DFT results

reaction Ru(cymene)(chd)* → Ru(cyclo[C(CH(CH3)2)CHCHC(CH2)CHCH])(chd)* + H* on Ru(0001) precovered with 5.0 H per nm², 1.59 nm² cell, chd: 1,3-cyclohexadiene, cymene: p-cymene
functional: rev-vdW-DF2
remark: this method missed its lab check on clean surfaces' barriers; the search may have missed a lower arrangement of the layer
reaction barrier measured from the adsorbed reactant: 0.34 eV
ΔE_TS relative to the clean surface (gas-phase reference for both): 0.11 eV

Ti(NH2)Cl4*-to-Ti(HCl)(NH)Cl3* step over the N/Ti-terminated TiN(100) facet
functional: RPBE//rev-vdW-DF2
reaction barrier measured from the adsorbed reactant: 1.31 eV

F-transfer step from adsorbed CF3C(O)2CHC(CF3)O to the Cu(111) surface, CF3C(O)2CHC(CF3)O* → CF2C(O)CHC(CF3)(O)O* + F*
functional: r2SCAN+rVV10//rev-vdW-DF2
remark: the same calculation in rev-vdW-DF2 missed its lab check
reaction barrier measured from the adsorbed reactant: 1.08 eV

scission of surface-bound CH3CH(CH3)NCCHNC(C)CH3 into surface-bound CH3CH(CH3)NCCHN and CH3CC on the Al/Co termination of CoAl(110)
functional: r2SCAN+rVV10//rev-vdW-DF2
remark: the same calculation in rev-vdW-DF2 missed its lab check; the program warned about an electronic state; the slab's lower magnetic state isn't used
reaction barrier measured from the adsorbed reactant: 0.73 eV

dissociation step *Ir(CO)4 → *Ir(CO)3 + *CO on the (111) facet of Ir
functional: optB88-vdW//rev-vdW-DF2
remark: the same calculation in rev-vdW-DF2 missed its lab check; a ligand is bound by another atom than usual
reaction barrier measured from the adsorbed reactant: 0.06 eV

decomposition CH3OH* → CH2OH* + H* over Ni-terminated δ-Ni2Si(100), indexed with b < a < c
functional: RPBE//rev-vdW-DF2
reaction barrier measured from the adsorbed reactant: 1.11 eV
TS energy vs. gas-phase reactant: 0.77 eV

reaction Mo((CH3)3CN)2(C2H5)Cl* → Mo((CH3)3CN)2(C2H4)Cl* + H* on Mo(110)
functional: r2SCAN+rVV10//rev-vdW-DF2
remark: the same calculation in rev-vdW-DF2 missed its lab check; a bond is so stretched that an adsorbate may be little more than its pieces
reaction barrier measured from the adsorbed reactant: 0.48 eV

the reaction Ir(C2H4)(Cp)* → Ir(Cp)* + C2H4* on Si-terminated IrSi(011) (axes b < a < c)
functional: r2SCAN+rVV10//rev-vdW-DF2
remark: the same calculation in rev-vdW-DF2 missed its lab check
reaction barrier measured from the adsorbed reactant: 0.53 eV

loss of one H atom from adsorbed CH2OH to the Al/Sc-terminated Al3Sc(111) surface, leaving HCHO* and H*
functional: optB88-vdW//rev-vdW-DF2
remark: the same calculation in rev-vdW-DF2 missed its lab check
reaction barrier measured from the adsorbed reactant: 0.60 eV

reaction C2H2* → 2 CH* on Si-terminated MnP-type RhSi(011) (axes b < a < c)
functional: rev-vdW-DF2
remark: this method missed its lab check
reaction barrier measured from the adsorbed reactant: 2.44 eV
TS energy vs. gas-phase reactant: 0.25 eV

B2* dissociation into 2 B* on the Si-terminated (112) surface of tetragonal WSi2
functional: r2SCAN+rVV10//rev-vdW-DF2
remark: the same calculation in rev-vdW-DF2 missed its lab check; the surface itself rearranges; the barrier may be too low, as DFT didn't follow the whole path
reaction barrier measured from the adsorbed reactant: 1.72 eV

reaction C2H2* → 2 CH* on Al-terminated θ-CuAl2(001)
functional: RPBE//rev-vdW-DF2
remark: the surface itself rearranges
reaction barrier measured from the adsorbed reactant: 1.34 eV
TS energy vs. gas-phase reactant: -0.40 eV

formation of cyclo[CCCH2CH2CCHCHCH2]* and H* from cyclo[CCCH2CH2CHCHCHCH2]* on the Rh(211) facet
functional: rev-vdW-DF2
remark: this method missed its lab check
reaction barrier measured from the adsorbed reactant: 0.83 eV

reaction Co(EtCp)2* → Co(EtCp)* + (EtCp)* on Si-terminated CoSi2(111)
functional: rev-vdW-DF2
remark: this method missed its lab check; the saddle is mainly another motion than the bond's breaking
reaction barrier measured from the adsorbed reactant: 2.12 eV
TS energy vs. gas-phase reactant: 0.28 eV

scission of surface-bound CH2CCHCCH into surface-bound CH2CCHC and CH on the Ni/Si termination of NiSi(111)
functional: rev-vdW-DF2
remark: this method missed its lab check; the saddle has no imaginary mode on a rigid slab; a much lower path may exist
reaction barrier measured from the adsorbed reactant: 2.04 eV
TS energy vs. gas-phase reactant: -2.34 eV

*(CH3)3CN → *CH3C(CH2)(CH3)N + *H on t-MoSi2(112) (tetragonal phase, Si-terminated)
functional: rev-vdW-DF2
remark: this method missed its lab check
reaction barrier measured from the adsorbed reactant: 1.81 eV